Within r2SCAN, ScCo2Zn4 [I4/mmm] is found to have a density of electronic states at εF of 0.43 per eV per atom.